Task: estimate the GAM result for the (110) facet of francium potassium aluminum chloride Fr₂KAlCl₆ in Fm3̄m (t_film = 11.2 Å).
Answer: conduction band minimum below the vacuum level 2.34 eV

Q: What does r2SCAN give for the Ba-Al compound Ba₂Al in P6̄2m?
A: The DOS within ~0.2 eV of EF is 1.198 states/eV per atom.

Task: estimate the HSE06 result for a two-dimensional structure of In₂SiS₃ in P1̄ (1 layer thick).
Answer: ionization energy 5.50 eV

Task: estimate the r2SCAN result for a neutral F vacancy (site 2 of 2) in NaNiF3 in Cmcm (30-atom cell, from the pure elements) (remark: not the ground state).
Answer: defect formation enthalpy ΔHf 5.05 eV

Task: estimate the PBEsol result for a neutral Mo vacancy in La2MoO6 in P21/c (36-atom cell).
Answer: total magnetization of the cell 6 Bohr magnetons and largest atomic spin magnetic moment 1.144 Bohr magnetons

Task: estimate the PET-OMat-S (machine-learned potential) result for the (110) facet of Sr-Ag-Ga compound Sr₂AgGa in P4/mmm (t_film = 5.4 Å).
Answer: surface energy per unit area 0.36 J m-2

Q: What does r2SCAN+D3(BJ) give for a sheet of ZnSbI in Cmcm (2 layers)?
A: The calculated lowest direct band-gap energy E_dir is 0.942 eV.

Task: estimate the mBEEF result for neutral W_Al (next to 6 Al and 6 Ti) in titanium tungsten aluminum carbide Ti₃WAl₂C₂ in P3m1 (supercell size: 32 atoms, reference: pure elements) (remark: doubtful: it includes the strain energy of another functional's geometry).
Answer: defect formation enthalpy ΔHf 2.33 eV

Q: What does PBEsol give for Li_Co in A15 V₃Co (1/8 substitution)?
A: The energy of substitution is 2.71 eV.

Q: What does HSE12s give for Ni_Li (site 2 of 2) in wurtz-kesterite Li₂CoSnS₄ (1/8 substitution)?
A: The calculated largest energy gap near the Fermi level is 2.136 eV, the calculated electronic gap between occupied and empty levels is 2.136 eV, the total magnetization of the cell is 13 Bohr magnetons and the largest atomic spin magnetic moment is 2.703 Bohr magnetons.
As measured, undoped Li2CoSnS4 (monoclinic, Pc) has a band gap of 2.42 eV.

Q: What does HSE06+D3(BJ) give for a two-dimensional structure of zirconium tantalum sulfide Zr₃TaS₈ in R3̄m (1 layer thick)?
A: The calculated VBM–CBM gap is 0.00 eV.

Task: estimate the SG4 result for Cs_Rb in rubidium barium bromide RbBaBr₃ in Pmmn (1/6 substitution).
Answer: calculated largest energy gap near the Fermi level 4.215 eV and calculated electronic gap between occupied and empty levels 4.215 eV